Calculated properties

Q: What does PBEsol+DMFT give for Hf$_{6}$VSb$_{2}$ in P$\bar{6}$2m?
A: The largest lasting moment of a d shell in the paramagnet is 0.258 μB, the largest instantaneous moment of a d shell is 1.881 μB and the mass enhancement of the quasiparticles is 1.067.